formula & system & functional & remark & computed energy gap (counting any defect levels) [eV] \\
\hline
HfO₂ + 3.12 at.% Ca (cation basis), orthorhombic Pbca, antipolar, with 1.56% of O sites empty to balance the dopant charge & film constrained in plane to the (111) net of the polar phase, biaxially strained by -1%, own lowest-energy orientation, alloy modeled by one Hf₃₁CaO₆₃ SQS & HSE06 on r2SCAN+rVV10 geometries & not checked against measurements & 5.45 \\
zinc-blende-type GaN alloyed with Mg and Si at cation fractions of 8.33% and 8.33%, respectively & zero pressure, one Ga₄₀Mg₄Si₄N₄₈ SQS & r2SCAN+rVV10 & the same calculation in HSE06 missed its lab check & 2.11 \\